Computed values

r2SCAN run on Sr2ZnSbO6 (I4/m) finished: resistivity–mean free path product along the worst axis = 23.9 ×10⁻¹⁶ Ω m², spin polarization P of the electric current = -100 %
r2SCAN run on V2Ru5Rh (I4/mmm) finished: resistivity–mean free path product along the worst axis = 5.80 ×10⁻¹⁶ Ω m²